First-principles data

Formula & System & Theory & Remark & Energy relative to 0.833 anatase TiO2 + 0.167 rutile SnO2 [meV per formula unit] \\
\hline
anatase-based superlattice with TiO$_{2}$ and SnO$_{2}$ layers parallel to the (001) plane & 5/1 cation-layer stacking, stress-free & r2SCAN+rVV10 & not checked against measurements & 95.5 \\